First-principles data

cobalt oxide CoO2 (Pnnm, No. 58) by r2SCAN, Reuss's bound at 300 K -> r2SCAN Reuss-averaged bulk modulus at 300 K 222.7 GPa
osmium iridium silicide Os11IrSi12 (P1, No. 1) by r2SCAN, Reuss's bound at 300 K -> r2SCAN Reuss-averaged bulk modulus at 300 K 206.7 GPa
terbium boride TbB12 (Fm-3m, No. 225) by r2SCAN, Reuss's bound at 300 K -> r2SCAN Reuss-averaged bulk modulus at 300 K 216.0 GPa
BaCaLa2O2F6 (Pmma, No. 51) by r2SCAN, Reuss's bound at 300 K -> r2SCAN Reuss-averaged bulk modulus at 300 K 84.7 GPa
Ho-Al compound Ho5Al4 (P63/mcm, No. 193) by r2SCAN, Reuss's bound at 300 K -> r2SCAN Reuss-averaged bulk modulus at 300 K 57.6 GPa
BaLaOF3 (P4/nmm) by r2SCAN, Reuss's bound at 300 K -> r2SCAN Reuss-averaged bulk modulus at 300 K 80.7 GPa
potassium erbium oxide KErO2 (R-3m, No. 166) by r2SCAN, Reuss's bound at 300 K -> r2SCAN Reuss-averaged bulk modulus at 300 K 87.8 GPa
SeO2 (P42/mbc, No. 135) by r2SCAN+rVV10, Reuss's bound at 300 K -> r2SCAN Reuss-averaged bulk modulus at 300 K 23.5 GPa